DFT results

Within DFT (PBE), BaPd2Si2 [I4/mmm, tetragonal] is found to have a net magnetic moment μ of 0.00 Bohr magnetons per atom.
Na2O2 [P63/mmc, hexagonal] was studied in DFT (PBE), where its net magnetic moment μ equals 0.00 Bohr magnetons per atom.
K3LuBr6 [R3, rhombohedral] was studied in r2SCAN+rVV10, where its net magnetic moment μ equals 0.00 Bohr magnetons per atom.
Within DFT (r2SCAN), CaEuPb [Pnma, orthorhombic] is found to have a net magnetic moment μ of 0.00 Bohr magnetons per atom.